We ran PET-OMat-S (machine-learned potential) on Ir5Ni in P-6m2 and found that its incompressibility is 311 GPa.

When SnHfO4 in Cmmm is calculated with DFT-PBE, the incompressibility is 179 GPa.

We ran PET-OMAD-S (machine-learned potential) on PbGe7 in P3m1 and found that its incompressibility is 55 GPa.

When SnCd2F6 in Cmmm is calculated with DFT-PBE, the incompressibility is 84 GPa.